crystal & space group & functional & logarithmic volume derivative of the magnetic moment & bulk modulus (K) [GPa] \\
\hline
cubic Ga1 Ir1 Mn1 Rh1 & #216 & r²SCAN & 0.48 & 217 \\
Sc5Bi3 & P63/mcm & r²SCAN & 1.97 & 70.6 \\
monoclinic Mo1 O5 Ta1 & #15 & r2SCAN+U & 0.60 & 200 \\
orthorhombic Ca1 Ni1 O9 P2 Sn1 & #62 & r2SCAN+U & 0.01 & 64.1 \\
tetragonal Cr1 Ni15 Zn4 & #123 & r²SCAN & 1.41 & 193 \\
cubic Ag3 Ni4 O12 Sr1 & #204 & r2SCAN+U & 2.36 & 172 \\
rhombohedral Co3 Lu1 & #166 & r²SCAN & 0.83 & 135 \\
rhombohedral Bi1 C2 Sc4 & #166 & r²SCAN & 0.45 & 88.7 \\